Computed values

r2SCAN+rVV10 run on tetragonal (P42/nmc) Hf0.5Zr0.5O2 with Sc on 6.25% of the cation sites and compensating vacancies on 1.56% of the O sites, clamped to the polar phase's (111) plane at 0% biaxial strain, in its own lowest orientation, one quasi-random Hf15Zr15Sc2O63 cell (remark: not checked against measurements) finished: mean high-frequency relative permittivity = 4.90
transition-state theory on r2SCAN+rVV10 run on bare TiSi2 (C54) (001), reaction C4H10O3P* → C4H9* + HO3P* at a full inhibitor layer of butylphosphonic acid (bound by BuPO3H2 → PC4H10O3* + H*; 3.8 per nm²), supercell area of 1.57 nm² (remark: this method missed its lab check on layers' densities and losses; the slab has a lower form; with estimated vibrations) finished: common logarithm of the preexponential factor (in s⁻¹) of the forward rate constant at 250 °C = 13.3, log10 k_fwd (k_fwd in s⁻¹) at 250 °C = -16.6
r2SCAN+rVV10 run on β-Si3N4(0001) with 6.0 × 10¹⁴ NH2/cm² and 6.0 × 10¹⁴ NH/cm², etch step (*N)2(*NH)SiCl + H2O(g) → (*N)2SiCl(OH)···*NH2 (H2O adding across the Si-N back bond (to *NH)), in-plane cell area of 1.50 nm² (remark: this method missed its lab check on barriers) finished: energy barrier from the adsorbed reactants to the transition state = 1.78 eV, transition-state energy relative to the separated reactants = 1.34 eV
rev-vdW-DF2 run on SiHF3_ads → SiF3_ads + H_ads on silicon-terminated NiSi2(111) (remark: this method missed its lab check) finished: activation energy from the adsorbed reactant = 0.65 eV, apparent activation barrier, referenced to the gas-phase reactant = 0.45 eV